Calculations on monoclinic In3AgSr2 in Cm with OFR2 (remark: doubtful: it includes the strain energy of another functional's geometry) yield an E_form of -0.49 eV atom⁻¹.